{"compound": "Au2PdIn", "space_group": "P4/mmm", "system": "-3% biaxial strain in the (001) plane", "method": "PW91", "calculated band gap Eg [eV]": 0.00}
{"compound": "ordered In0.5Al0.5As0.5Sb0.5", "space_group": "P3m1, No. 156", "method": "hybrid DFT (HSE06)", "calculated band gap Eg [eV]": 0.70}
{"compound": "GeSi3O8", "space_group": "Pmmm", "system": "-1.5% uniaxial strain along [001]", "method": "GW (G₀W₀@PBEsol)", "calculated minimum vertical band gap [eV]": 6.842}
{"compound": "NbVLi2Se6", "space_group": "P4/m, No. 83", "system": "on the lattice of Li2TaNbSe6", "method": "DFT (PBE)", "DOS near EF (about ±0.2 eV) [states/eV per atom]": 0.432, "spin polarisation near the Fermi level [%]": 15.66, "maximum site-projected spin moment [μB]": 0.365}
{"compound": "NiMnAsBr", "space_group": "P3m1, No. 156", "system": "at 4 GPa", "method": "DFT (PBEsol)", "magnetic moment per atom [μB/atom]": 0.73}
{"compound": "ordered Mo0.75W0.25S2", "space_group": "Imm2, No. 44", "system": "+1.5% biaxial strain in the (010) plane", "method": "PET-OMAD-S+D3(BJ) (machine-learned potential)", "E_strain [meV per atom]": 6.799, "⟨σ∥⟩ (tension positive) [GPa]": 4.343}
{"compound": "magnesium metastannate", "space_group": "R32, No. 155", "method": "PBE+D3", "calculated band gap Eg [eV]": 2.13, "experiment": "MgSnO3 (phase not stated): optical gap = 3.38 eV (film, direct allowed, spray-deposited from 1:1 Mg:Sn solution, annealed at 500 C, Tauc plot)"}
{"compound": "In3AlGa2P6", "space_group": "P31m", "system": "+2% biaxial strain in the (0001) plane, other dimensions held", "method": "PET-OMat-S (machine-learned potential)", "E_strain [meV per atom]": 9.151, "⟨σ∥⟩ (tension positive) [GPa]": 2.970}